According to DFT (r2SCAN), an O atom (bonded to 3 In; 3.93 Å from the defect) at an O vacancy holding one H (charge +1; as H on metal; the missing O was bonded to 1 In and 2 Ga; nearest metals Ga at 1.9 Å, Ga at 2.5 Å, In at 2.6 Å, In at 2.9 Å and Ga at 3.6 Å) in non-crystalline In-Ga oxide of metal composition In:Ga = 2:1 (remark: not checked against measurements; a learned potential made the glass; without the cell's charged background, about 0.2 eV higher per unit of positive charge; with the core hole its sign may differ) has an initial-state O 1s core-level binding energy shift relative to the O average in the defect-free film of 0.22 eV and an initial-state O 1s core-level shift (CLS) from the same atom's binding energy in the pristine structure of 0.04 eV.